Crystal; Symmetry; Case; Functional; Remark; Result
ZnInGaO4; R3m; lanthanum-on-indium substitution (La_In), ordered host, 1×10²⁰ defects per cm³ in charge state 0; r2SCAN + T-matrix and Boltzmann transport; "this method missed its lab check; the real, disordered material conducts heat much less well"; "average phonon-defect scattering rate at 0.5 THz due to the mass difference only 0.00068 ns⁻¹; average phonon-defect scattering rate at 1 THz due to the mass difference only 0.011 ns⁻¹; average phonon-defect scattering rate at 1.5 THz due to the mass difference only 0.069 ns⁻¹; average phonon-defect scattering rate at 2 THz due to the mass difference only 0.28 ns⁻¹; average phonon-defect scattering rate at 3 THz due to the mass difference only 5.6 ns⁻¹; average phonon-defect scattering rate at 4 THz due to the mass difference only 5.5 ns⁻¹"
monoclinic HfO2; P21/c; aluminum-on-hafnium substitution (Al_Hf), q = +1, n_def = 1 × 10²⁰ cm⁻³, no scattering by free carriers; PBEsol (partly with r2SCAN force constants) + T-matrix and Boltzmann transport; "the same calculation in r2SCAN missed its lab check on dopants that give free carriers; the host's anharmonic force constants fit less well than usual; rough, as a distortion around the defect is nearly unstable"; "average phonon-defect scattering rate at 1.5 THz due to the mass difference only 0.76 ns⁻¹; average phonon-defect scattering rate at 2 THz due to the mass difference only 2.3 ns⁻¹; average phonon-defect scattering rate at 3 THz due to the mass difference only 12 ns⁻¹; average phonon-defect scattering rate at 4 THz due to the mass difference only 38 ns⁻¹; average phonon-defect scattering rate at 6 THz due to the mass difference only 51 ns⁻¹; average phonon-defect scattering rate at 8 THz due to the mass difference only 19 ns⁻¹"